Calculated properties

## [SbBr(OH)2(H2O)] species in an aqueous medium, disphenoidal, singlet
ωB97M-V/SMD//B3LYP-D4 with no outer waters results
Wiberg index for the antimony–bromine bond: 0.64
lowest Wiberg index between antimony and a hydroxo ligand: 0.70
largest Sb–hydroxide Wiberg bond order: 0.71
Sb–O(water) Wiberg bond order: 0.21